Nitrogen at the oxygen position in β-gallium sesquioxide (charge 0, spin 1/2, on the O site with 3 Ga at a mean 1.87 Å, about Cs symmetry, nucleus: O with 3 Ga at 1.84 to 1.95 Å, 2.99 Å from the atom with the most spin, mean of 2 alike) was studied in HSE06 hybrid DFT, where its ¹⁷O principal hyperfine coupling constant (smallest in magnitude) equals 0.75 MHz, its principal component of A(¹⁷O) with the second-largest magnitude equals 0.86 MHz, its largest-magnitude principal value of the ¹⁷O hyperfine tensor equals -5.36 MHz and its core-polarisation term of the isotropic ¹⁷O HFCC equals 1.46 MHz.